Computed values

monoclinic InGaZnO<sub>4</sub> (indium gallium zinc oxide) (P2/m), As at an interstitial site (As<sub>i</sub>), with its cations ordered, in the lowest form on its migration path
functional: r2SCAN
remark: a rival form or path lies close; not checked against measurements
trace of the relaxation volume tensor for q = +3, E<sub>F</sub> at the VBM: 31.3 Å3
relaxation volume (charge state +3, electron reservoir at the CBM): 40.8 Å3

Co_n (n = 5) on an α-cristobalite SiO<sub>2</sub>(101) slab carrying 4.9 surface Si-CH<sub>3</sub> units per nm², unreacted with the surface
functional: r2SCAN+rVV10
remark: this method missed its lab check; may include a change of the surface itself; a lower flat form between the capping groups may have been missed; rests on an intact structure that is metastable against reacting with the surface; the flat form isn't level
energy of the heaped or upright form less the flat-lying form: -1.15 eV